DFT results

Task: estimate the HSE12s result for Ti$_{2}$FeIr$_{2}$PdAl$_{2}$ (space group P-4m2) ((001)-plane biaxial strain: +2%).
Answer: calculated E$_{gap}$ 0.00 eV

Q: What does HSE06 give for Ca$_{3}$As$_{2}$P (space group P-62m) (ε_[0001] = +1.5%, uniaxial)?
A: The calculated E$_{g}$^dir is 1.650 eV, the total energy per atom referenced to zero strain is 1.727 meV atom⁻¹ and the uniaxial normal stress (compression negative) is 1.433 GPa.

Task: estimate the HSE06+D3(BJ) result for CdI2-type VI$_{2}$.
Answer: largest local spin magnetic moment μ$_{spin}$ 2.696 μB

Q: What does rVV10 give for trigonal Hf2SSeTe2 (space group P3m1) (remark: without LO-TO splitting)?
A: The maximum zone-center phonon frequency (no LO-TO splitting) is 266 1/cm.

Task: estimate the r²SCAN result for ZrNb$_{3}$C$_{3}$ (space group R3m) (at 1.5 GPa).
Answer: lowest ω$_{opt}$(Γ) (< 0 if imaginary) 63.18 1/cm

Q: What does mTASK give for InMnGaF$_{6}$ (space group P312) ((0001)-plane biaxial strain: +1.5%)?
A: The largest local spin magnetic moment μ$_{spin}$ is 4.748 μB.

Q: What does MN12-SX give for AsSeCl (space group C2/m)?
A: The calculated E$_{gap}$ is 1.66 eV.

Q: What does WC give for GeSi$_{3}$ (space group P-4m2) ((001)-plane biaxial strain: +1.5%)?
A: The V/N is 21.1 Å³/atom.

Task: estimate the r²SCAN result for YPdAl$_{5}$ (space group P4/mmm).
Answer: phonon contribution to the basal-plane electrical resistivity at 300 K 9.715 μΩ cm, ρ$_{c}$ (phonon-limited, 300 K) 23.90 μΩ cm, electron-phonon interaction constant lambda 0.291 and electron mean free path (EMFP) at 300 K 14.55 nm

Task: estimate the GAM result for H4SnNCl3 (space group R3).
Answer: lowest ω$_{opt}$(Γ) (< 0 if imaginary) 54.75 1/cm

Task: estimate the r²SCAN result for MgTa$_{2}$Zr (space group P4mm) (keeping the MgHf$_{2}$Zr lattice).
Answer: density of states N(E) averaged over approximately E$_{F}$ ± 0.2 eV 1.141 states/eV per atom, avg. Fermi velocity v$_{F}$ 2.384 10⁵ m/s, direction-averaged Drude plasma frequency 3.427 eV, unscreened plasma energy in the basal plane 3.876 eV, intraband plasma energy for polarisation parallel to the c axis 2.280 eV and orientationally averaged ρλ figure of merit 13.57 10⁻¹⁶ Ω m²

Q: What does r²SCAN give for Ti3Pt3Ge2Si (space group P3m1)?
A: The calculated E$_{g}$^dir is 1.581 eV.

Task: estimate the HSE06 result for Mg$_{2}$V$_{4}$CN (space group P-3m1).
Answer: density of states N(E) averaged over approximately E$_{F}$ ± 0.2 eV 0.372 states/eV per atom

Task: estimate the PET-OMat-S (machine-learned potential) result for Mo$_{4}$GeSn$_{3}$ (space group P-43m) (remark: without LO-TO splitting).
Answer: maximum zone-center phonon frequency (no LO-TO splitting) 237 1/cm

Task: estimate the HSE06 result for MgPtIn (space group F-43m).
Answer: density of states N(E) averaged over approximately E$_{F}$ ± 0.2 eV 0.366 states/eV per atom and avg. Fermi velocity v$_{F}$ 11.06 10⁵ m/s

Q: What does r²SCAN give for LaInS$_{3}$ (space group Pnma)?
A: The formation energy per atom is -1.66 eV/atom.